First-principles data

- K$_{2}$Li$_{2}$SnSe$_{4}$ (C2/m): SOGGA m$_{e}$* 0.16 mₑ
- SrSnP$_{2}$O$_{8}$ (C2/m): HLE17 m$_{e}$* 0.88 mₑ
- NaInPbO$_{4}$ (I-4): TASK m$_{e}$* 0.58 mₑ
- Zn$_{4}$Se$_{2}$STe (I-42m): WC+SOC m$_{e}$* 0.09 mₑ
- Ca$_{2}$CdSe$_{3}$ (Immm): vdW-DF3-opt2 (remark: doubtful: the gap is so narrow that the bands may be inverted) m$_{e}$* 0.22 mₑ
- Mg4S2SeTe (Amm2): TASK m$_{e}$* 0.35 mₑ
- RbZnP (P6$_{3}$/mmc): LDA m$_{e}$* 0.36 mₑ
- ScInTeS$_{5}$ (P1): LDA m$_{e}$* 1.10 mₑ
- Cd$_{5}$SSe$_{3}$Te (Imm2): r2SCAN m$_{e}$* 0.10 mₑ
- Cs$_{2}$MgZnAg$_{2}$Se$_{4}$ (C222): r2SCAN m$_{e}$* 0.30 mₑ
- TaNbCo$_{2}$SiGe (I-4): r2SCAN (remark: doubtful) m$_{e}$* 0.27 mₑ
- HfTi$_{2}$GeC$_{4}$ (P3m1): PBEsol m$_{e}$* 0.46 mₑ